Relaxed structures from a DFT study of a Ga vacancy near the interface of pseudomorphic Al0.5Ga0.5N on GaN(0001)

They can include metastable forms and reference structures, such as a clean host or a free molecule. Learned potentials proposed many of the starting structures, and made any amorphous part.

A periodic cell (Al80Ga239N320, charge -1, net moment 2 μB), relaxed in HSE06:
639
Lattice="12.7344 11.0283 0 -12.7344 11.0283 0 0 0 25.6158" pbc="T T T"
N 0.005 1.842 0.726
N -4.78 4.593 0.682
N -1.592 4.596 0.725
N 1.581 4.603 0.658
N 4.768 4.592 0.711
N -6.372 7.35 0.682
N -3.185 7.353 0.726
N -0.007 7.353 0.679
N 3.176 7.354 0.708
N 6.369 7.351 0.667
N -11.143 10.11 0.725
N -7.963 10.105 0.679
N -4.777 10.111 0.726
N -1.597 10.109 0.682
N 1.591 10.109 0.726
N 4.771 10.104 0.683
N 7.959 10.11 0.726
N 11.14 10.109 0.682
N -9.551 12.855 0.658
N -6.371 12.861 0.708
N -3.191 12.867 0.683
N -0.002 12.866 0.727
N 3.18 12.863 0.683
N 6.367 12.865 0.728
N 9.548 12.865 0.682
N -4.777 15.627 0.667
N -1.593 15.624 0.726
N 1.588 15.62 0.682
N 4.775 15.623 0.727
N -3.183 18.382 0.726
N -0.004 18.378 0.682
N 3.183 18.38 0.726
Ga -3.187 3.674 1.338
Ga -4.783 6.43 1.337
Ga -1.588 6.434 1.35
Ga 1.584 6.422 1.335
Ga 4.773 6.419 1.302
Ga -9.549 9.195 1.35
Ga -6.377 9.188 1.337
Ga -3.183 9.193 1.35
Ga -0.008 9.185 1.338
Ga 6.361 9.181 1.337
Ga -7.974 11.948 1.335
Ga -1.603 11.945 1.338
Ga 4.769 11.94 1.338
Ga 11.143 11.949 1.339
Ga -6.381 14.71 1.303
Ga -3.196 14.704 1.337
Ga 0.002 14.706 1.35
Ga 3.177 14.7 1.337
Ga -4.784 17.458 1.332
Ga -1.588 17.464 1.35
Ga 1.585 17.458 1.337
Ga -0.004 20.218 1.338
Ga 0.015 3.685 1.361
Ga 3.163 3.665 1.379
Ga 3.185 9.185 1.352
Ga 9.556 9.195 1.35
Ga 1.594 11.948 1.35
Ga -11.128 11.958 1.361
Ga -4.781 11.952 1.351
Ga 7.965 11.95 1.35
Ga 6.371 14.706 1.35
Ga 4.778 17.464 1.35
N 3.078 3.616 3.237
N 4.78 6.687 3.215
N -6.148 14.584 3.216
N -3.197 3.677 3.297
N -0.025 3.685 3.308
N -4.783 6.432 3.297
N -1.6 6.436 3.304
N 1.575 6.433 3.292
N -9.553 9.182 3.304
N -6.374 9.186 3.298
N -3.185 9.19 3.305
N -0.008 9.19 3.298
N 3.176 9.196 3.307
N 6.373 9.198 3.299
N 9.554 9.194 3.306
N -11.148 11.923 3.308
N -7.969 11.935 3.292
N -4.776 11.94 3.307
N -1.599 11.947 3.298
N 1.59 11.95 3.305
N 4.772 11.943 3.298
N 11.14 11.947 3.297
N 7.961 11.952 3.305
N -3.176 14.705 3.299
N 0.004 14.704 3.305
N 3.181 14.7 3.297
N 6.364 14.704 3.305
N -4.768 17.467 3.296
N -1.589 17.46 3.306
N 1.589 17.456 3.297
N 4.775 17.459 3.305
N -0.006 20.209 3.297
Ga 0.012 1.846 3.924
Ga -4.779 4.595 3.937
Ga -1.596 4.594 3.935
Ga 1.637 4.573 3.924
Ga -0.005 7.345 3.937
Ga -6.37 7.353 3.937
Ga -3.188 7.35 3.934
Ga -11.147 10.108 3.935
Ga -7.969 10.111 3.937
Ga -4.78 10.103 3.935
Ga -1.595 10.109 3.937
Ga 1.583 10.11 3.935
Ga 4.773 10.104 3.939
Ga 7.964 10.117 3.937
Ga 11.148 10.115 3.936
Ga -9.548 12.918 3.924
Ga -3.191 12.867 3.939
Ga -0.005 12.865 3.934
Ga 3.183 12.864 3.937
Ga 6.365 12.864 3.933
Ga 9.556 12.871 3.936
Ga -1.586 15.623 3.937
Ga 1.593 15.622 3.937
Ga 4.772 15.621 3.933
Ga -3.175 18.387 3.938
Ga 0.001 18.38 3.938
Ga 3.181 18.378 3.934
Ga 3.135 7.348 3.962
Ga 6.409 7.364 3.973
Ga -6.397 12.828 3.961
Ga -4.746 15.655 3.973
N -0.001 1.839 5.89
N -4.778 4.596 5.896
N -1.597 4.597 5.896
N 1.588 4.598 5.893
N -6.369 7.352 5.896
N -3.187 7.352 5.894
N -0.002 7.353 5.896
N 3.179 7.358 5.902
N 6.379 7.364 5.908
N -11.145 10.105 5.896
N -7.96 10.109 5.896
N -4.776 10.107 5.895
N -1.593 10.11 5.896
N 1.589 10.111 5.895
N 4.775 10.111 5.897
N 7.96 10.114 5.896
N 11.143 10.111 5.895
N -9.551 12.864 5.893
N -6.366 12.861 5.902
N -3.184 12.866 5.897
N -0.002 12.866 5.894
N 3.183 12.866 5.895
N 6.366 12.867 5.894
N 9.551 12.869 5.895
N -4.761 15.629 5.908
N -1.588 15.623 5.896
N 1.593 15.623 5.896
N 4.774 15.623 5.894
N -3.182 18.382 5.897
N 0 18.379 5.896
N 3.182 18.378 5.894
N 4.797 4.609 6.021
Ga -3.182 3.678 6.527
Ga 0.011 3.68 6.517
Ga 3.229 3.704 6.475
Ga -4.777 6.434 6.527
Ga -1.592 6.432 6.526
Ga 1.595 6.421 6.527
Ga 4.778 6.398 6.513
Ga -9.553 9.193 6.526
Ga -6.371 9.193 6.527
Ga -3.186 9.189 6.527
Ga 0 9.187 6.527
Ga 3.183 9.186 6.53
Ga 6.368 9.193 6.534
Ga 9.552 9.193 6.528
Ga -4.781 11.949 6.53
Ga -1.594 11.947 6.528
Ga 1.59 11.946 6.528
Ga 4.775 11.946 6.527
Ga -11.135 11.956 6.517
Ga -7.969 11.957 6.527
Ga 7.961 11.95 6.527
Ga 11.148 11.952 6.523
Ga -6.397 14.726 6.513
Ga -3.183 14.703 6.535
Ga 0 14.704 6.529
Ga 3.184 14.704 6.528
Ga 6.366 14.704 6.527
Ga -4.776 17.462 6.543
Ga -1.592 17.461 6.53
Ga 1.592 17.462 6.528
Ga 4.774 17.462 6.527
Ga 0.001 20.221 6.527
N -3.186 3.678 8.486
N -0.005 3.677 8.486
N 3.17 3.669 8.489
N -4.777 6.433 8.486
N -1.594 6.434 8.489
N 1.59 6.436 8.489
N 4.776 6.46 8.508
N -9.552 9.188 8.489
N -6.368 9.189 8.486
N -3.184 9.189 8.489
N -0.001 9.192 8.486
N 3.18 9.197 8.491
N 6.37 9.199 8.491
N 9.551 9.192 8.49
N -11.145 11.944 8.486
N -7.958 11.946 8.489
N -4.772 11.942 8.491
N -1.591 11.947 8.487
N 1.59 11.95 8.489
N 4.775 11.95 8.486
N 11.142 11.948 8.484
N 7.959 11.95 8.489
N -6.344 14.693 8.508
N -3.176 14.704 8.492
N 0.002 14.705 8.49
N 3.184 14.705 8.486
N 6.365 14.705 8.488
N -4.773 17.464 8.497
N -1.591 17.462 8.491
N 1.592 17.461 8.486
N 4.774 17.461 8.488
N -0.001 20.217 8.487
Ga 0.002 1.84 9.113
Ga -4.775 4.596 9.117
Ga -1.591 4.594 9.116
Ga 1.598 4.591 9.109
Ga 4.774 4.596 9.069
Ga -6.367 7.354 9.117
Ga -3.185 7.351 9.119
Ga 0.003 7.351 9.116
Ga 3.184 7.353 9.121
Ga 6.364 7.356 9.123
Ga -11.144 10.112 9.116
Ga -7.959 10.114 9.116
Ga -4.777 10.108 9.12
Ga -1.592 10.109 9.117
Ga 1.589 10.11 9.12
Ga 4.775 10.11 9.119
Ga 7.959 10.112 9.122
Ga 11.144 10.112 9.116
Ga -9.552 12.875 9.109
Ga -6.367 12.868 9.121
Ga -3.184 12.866 9.119
Ga -0.002 12.866 9.121
Ga 3.184 12.867 9.118
Ga 6.366 12.866 9.12
Ga 9.554 12.869 9.116
Ga -4.774 15.62 9.123
Ga -1.592 15.623 9.123
Ga 1.593 15.624 9.118
Ga 4.774 15.623 9.12
Ga -3.185 18.381 9.123
Ga 0.001 18.382 9.118
Ga 3.182 18.381 9.12
N -0.004 1.837 11.079
N -4.775 4.597 11.076
N -1.596 4.594 11.08
N 1.59 4.598 11.076
N 4.773 4.595 11.066
N -6.366 7.352 11.076
N -3.188 7.35 11.082
N -0.001 7.355 11.076
N 3.177 7.355 11.087
N 6.373 7.358 11.084
N -11.146 10.107 11.081
N -7.958 10.108 11.076
N -4.778 10.106 11.083
N -1.591 10.111 11.076
N 1.587 10.11 11.083
N 4.777 10.113 11.078
N 7.957 10.111 11.084
N 11.145 10.111 11.076
N -9.55 12.864 11.076
N -6.369 12.86 11.087
N -3.181 12.867 11.078
N -0.003 12.866 11.083
N 3.185 12.868 11.077
N 6.364 12.866 11.082
N 9.552 12.869 11.075
N -4.768 15.627 11.085
N -1.593 15.622 11.085
N 1.594 15.625 11.077
N 4.772 15.622 11.082
N -3.184 18.381 11.085
N 0.002 18.381 11.077
N 3.18 18.378 11.082
Ga -3.186 3.676 11.715
Ga 0.003 3.678 11.702
Ga 3.185 3.678 11.701
Ga -4.779 6.432 11.716
Ga -1.591 6.434 11.704
Ga 1.588 6.431 11.714
Ga 4.776 6.43 11.694
Ga -9.55 9.192 11.704
Ga -6.371 9.189 11.716
Ga -3.183 9.191 11.706
Ga -0.003 9.189 11.716
Ga 3.184 9.191 11.707
Ga 6.365 9.19 11.719
Ga 9.553 9.193 11.707
Ga -11.14 11.95 11.702
Ga -7.963 11.946 11.714
Ga -4.775 11.948 11.707
Ga -1.595 11.946 11.717
Ga 1.592 11.949 11.707
Ga 4.772 11.946 11.717
Ga 7.961 11.95 11.706
Ga 11.141 11.948 11.715
Ga -6.371 14.708 11.694
Ga -3.186 14.703 11.719
Ga 0.002 14.706 11.707
Ga 3.181 14.703 11.718
Ga 6.368 14.706 11.706
Ga -4.777 17.461 11.719
Ga -1.59 17.463 11.708
Ga 1.589 17.46 11.717
Ga 4.776 17.463 11.706
Ga -0.002 20.218 11.716
N -3.215 3.659 13.685
N 0.029 3.694 13.66
N 3.153 3.659 13.679
N -4.807 6.416 13.686
N 1.559 6.417 13.686
N -1.563 6.451 13.661
N 4.805 6.452 13.657
N -9.521 9.207 13.661
N -6.398 9.172 13.686
N -3.154 9.208 13.662
N -0.031 9.174 13.686
N 3.213 9.21 13.664
N 6.336 9.176 13.688
N 9.581 9.209 13.663
N -7.99 11.928 13.686
N -1.622 11.93 13.687
N 4.744 11.932 13.687
N 11.111 11.93 13.684
N -11.114 11.964 13.66
N -4.744 11.964 13.663
N 1.622 11.966 13.663
N 7.989 11.966 13.662
N -6.337 14.722 13.657
N -3.212 14.686 13.688
N 0.031 14.722 13.663
N 3.153 14.687 13.687
N 6.397 14.723 13.662
N -4.805 17.445 13.689
N 1.561 17.444 13.686
N -1.561 17.479 13.664
N 4.805 17.479 13.662
N -0.031 20.201 13.685
Ga 0.002 1.84 14.275
Al -4.777 4.595 14.265
Ga -1.59 4.597 14.276
Al 1.591 4.594 14.259
Ga 4.777 4.597 14.27
Al -6.369 7.352 14.265
Ga -3.182 7.354 14.277
Al -0.002 7.351 14.264
Ga 3.186 7.353 14.273
Al 6.364 7.352 14.262
Ga -11.141 10.112 14.276
Al -7.961 10.109 14.264
Ga -4.774 10.111 14.278
Al -1.594 10.108 14.265
Ga 1.593 10.111 14.278
Al 4.773 10.11 14.266
Ga 7.961 10.112 14.279
Al 11.141 10.11 14.264
Al -9.553 12.867 14.259
Ga -6.366 12.869 14.273
Al -3.185 12.865 14.265
Ga 0.002 12.868 14.279
Al 3.182 12.866 14.266
Ga 6.369 12.868 14.279
Al 9.549 12.866 14.264
Al -4.778 15.622 14.262
Ga -1.59 15.625 14.279
Al 1.59 15.623 14.266
Ga 4.777 15.625 14.279
Ga -3.182 18.383 14.279
Al -0.002 18.38 14.265
Ga 3.185 18.382 14.278
N 0.027 1.855 16.235
N -4.809 4.577 16.162
N -1.565 4.612 16.235
N 1.558 4.577 16.158
N 4.803 4.612 16.233
N -6.401 7.333 16.162
N -0.034 7.334 16.161
N 6.334 7.335 16.16
N -3.157 7.369 16.237
N 3.211 7.37 16.234
N -11.115 10.125 16.236
N -7.992 10.09 16.161
N -4.748 10.125 16.237
N -1.626 10.091 16.162
N 1.619 10.127 16.237
N 4.742 10.092 16.163
N 7.987 10.127 16.238
N 11.11 10.091 16.161
N -9.584 12.848 16.158
N -3.216 12.847 16.163
N 3.15 12.848 16.163
N 9.517 12.848 16.161
N -6.339 12.883 16.234
N 0.028 12.883 16.238
N 6.395 12.884 16.238
N -4.808 15.605 16.16
N -1.563 15.64 16.238
N 1.559 15.605 16.163
N 4.803 15.64 16.238
N -3.155 18.398 16.238
N -0.033 18.362 16.162
N 3.212 18.396 16.237
Ga -3.193 3.671 16.804
Al 0.004 3.679 16.796
Ga 3.174 3.671 16.799
Ga -4.785 6.428 16.805
Al -1.588 6.436 16.799
Ga 1.582 6.428 16.8
Al 4.779 6.436 16.796
Al -9.547 9.193 16.799
Ga -6.377 9.185 16.804
Al -3.18 9.193 16.8
Ga -0.01 9.185 16.804
Al 3.188 9.193 16.798
Ga 6.357 9.185 16.803
Al 9.556 9.194 16.8
Ga -7.969 11.943 16.8
Ga -1.602 11.942 16.805
Ga 4.765 11.943 16.805
Ga 11.133 11.943 16.803
Al -11.138 11.951 16.796
Al -4.772 11.95 16.798
Al 1.596 11.951 16.801
Al 7.964 11.951 16.801
Al -6.363 14.708 16.796
Ga -3.194 14.699 16.803
Al 0.004 14.708 16.801
Ga 3.174 14.699 16.806
Al 6.372 14.708 16.801
Ga -4.786 17.456 16.802
Al -1.587 17.465 16.8
Ga 1.582 17.457 16.805
Al 4.78 17.465 16.801
Ga -0.01 20.214 16.804
N 0.032 3.696 18.69
N -1.56 6.453 18.693
N 4.809 6.454 18.691
N -9.518 9.209 18.693
N -3.15 9.21 18.694
N 3.216 9.211 18.693
N 9.584 9.211 18.695
N -11.11 11.966 18.69
N -4.742 11.966 18.693
N 1.625 11.968 18.696
N 7.992 11.968 18.695
N -6.334 14.724 18.691
N 0.033 14.724 18.696
N 6.4 14.724 18.696
N -1.558 17.481 18.695
N 4.808 17.481 18.695
N -3.217 3.658 18.763
N 3.151 3.658 18.758
N -4.808 6.415 18.764
N 1.558 6.416 18.76
N -6.4 9.171 18.763
N -0.033 9.173 18.763
N 6.335 9.173 18.763
N -7.992 11.928 18.76
N -1.624 11.929 18.764
N 4.743 11.93 18.765
N 11.109 11.929 18.762
N -3.216 14.686 18.763
N 3.151 14.686 18.766
N -4.808 17.444 18.762
N 1.559 17.443 18.765
N -0.033 20.2 18.763
Ga 0.007 1.843 19.33
Al -4.782 4.592 19.334
Ga -1.585 4.6 19.332
Al 1.584 4.592 19.327
Ga 4.782 4.6 19.328
Al -6.374 7.349 19.333
Al -0.008 7.349 19.33
Al 6.36 7.349 19.329
Ga -3.176 7.357 19.334
Ga 3.19 7.357 19.329
Ga -11.135 10.114 19.332
Al -7.966 10.105 19.33
Ga -4.768 10.114 19.332
Al -1.599 10.106 19.333
Ga 1.599 10.114 19.333
Al 4.769 10.106 19.331
Ga 7.966 10.115 19.333
Al 11.136 10.107 19.333
Al -9.558 12.863 19.327
Ga -6.36 12.871 19.329
Al -3.19 12.863 19.331
Ga 0.007 12.871 19.335
Al 3.177 12.863 19.334
Ga 6.375 12.871 19.335
Al 9.544 12.863 19.333
Al -4.782 15.62 19.329
Ga -1.585 15.628 19.334
Al 1.585 15.62 19.334
Ga 4.783 15.628 19.335
Ga -3.176 18.386 19.332
Al -0.007 18.378 19.333
Ga 3.191 18.386 19.334
N -4.812 4.575 21.226
N 1.554 4.575 21.217
N -6.404 7.331 21.225
N -0.039 7.333 21.221
N 6.331 7.333 21.221
N -7.996 10.087 21.221
N -1.629 10.089 21.225
N 4.739 10.09 21.223
N 11.107 10.09 21.225
N -9.588 12.845 21.217
N -3.219 12.846 21.223
N 3.147 12.846 21.227
N 9.515 12.846 21.225
N -4.811 15.603 21.221
N 1.556 15.603 21.227
N -0.036 18.36 21.225
N 0.028 1.855 21.289
N -1.564 4.613 21.291
N 4.805 4.613 21.287
N -3.155 7.37 21.294
N 3.212 7.371 21.289
N -11.114 10.126 21.291
N -4.746 10.126 21.293
N 1.62 10.127 21.293
N 7.989 10.128 21.294
N -6.337 12.883 21.289
N 0.029 12.884 21.296
N 6.396 12.884 21.296
N -1.562 15.641 21.294
N 4.805 15.641 21.296
N -3.153 18.399 21.292
N 3.213 18.397 21.295
Ga -3.194 3.67 21.865
Al 0.004 3.679 21.861
Ga 3.17 3.669 21.856
Ga -4.787 6.427 21.865
Al -1.588 6.436 21.865
Ga 1.579 6.427 21.857
Al 4.779 6.436 21.859
Al -9.547 9.194 21.865
Ga -6.379 9.184 21.864
Al -3.18 9.193 21.866
Ga -0.012 9.184 21.864
Al 3.187 9.194 21.862
Ga 6.356 9.185 21.861
Al 9.556 9.194 21.865
Ga -7.972 11.94 21.857
Al -4.771 11.95 21.862
Ga -1.604 11.941 21.865
Al 1.595 11.95 21.866
Ga 4.764 11.941 21.866
Ga 11.133 11.942 21.865
Al -11.139 11.95 21.861
Al 7.964 11.951 21.866
Al -6.364 14.707 21.859
Ga -3.195 14.698 21.861
Al 0.004 14.707 21.866
Ga 3.172 14.698 21.866
Al 6.372 14.707 21.867
Ga -4.786 17.456 21.858
Al -1.587 17.465 21.865
Ga 1.58 17.456 21.865
Al 4.779 17.465 21.866
Ga -0.011 20.214 21.865
N -3.219 3.656 23.822
N 0.032 3.695 23.751
N 3.146 3.655 23.807
N -4.811 6.413 23.822
N 1.553 6.416 23.809
N -1.559 6.453 23.758
N 4.808 6.454 23.752
N -9.518 9.21 23.758
N -6.403 9.17 23.821
N -3.15 9.21 23.76
N -0.036 9.171 23.821
N 3.217 9.214 23.755
N 6.332 9.173 23.818
N 9.585 9.211 23.76
N -7.995 11.924 23.809
N -1.628 11.928 23.823
N 4.74 11.927 23.823
N 11.108 11.928 23.822
N -11.111 11.966 23.751
N -4.74 11.966 23.755
N 1.625 11.968 23.761
N 7.993 11.968 23.761
N -6.333 14.724 23.752
N -3.218 14.684 23.818
N 0.034 14.724 23.761
N 3.148 14.684 23.824
N 6.401 14.724 23.761
N -4.808 17.443 23.813
N 1.556 17.441 23.823
N -1.558 17.482 23.76
N 4.809 17.481 23.761
N -0.035 20.199 23.822
Ga 0.008 1.843 24.395
Al -4.779 4.592 24.4
Ga -1.585 4.597 24.393
Al 1.585 4.593 24.393
Ga 4.772 4.594 24.378
Al -0.006 7.349 24.398
Al -6.372 7.35 24.4
Ga -3.179 7.354 24.391
Ga 3.181 7.356 24.379
Al 6.364 7.35 24.389
Ga -11.138 10.116 24.393
Al -7.965 10.108 24.398
Ga -4.772 10.112 24.391
Al -1.598 10.107 24.4
Ga 1.595 10.111 24.391
Al 4.77 10.105 24.4
Ga 7.963 10.112 24.391
Al 11.139 10.109 24.4
Al -9.557 12.863 24.393
Ga -6.366 12.864 24.379
Al -3.191 12.864 24.4
Ga 0.003 12.869 24.392
Al 3.178 12.863 24.4
Ga 6.372 12.869 24.392
Al 9.548 12.865 24.401
Al -4.78 15.623 24.389
Ga -1.589 15.626 24.391
Al 1.586 15.621 24.4
Ga 4.78 15.626 24.392
Ga -3.179 18.384 24.39
Al -0.005 18.379 24.4
Ga 3.187 18.385 24.392
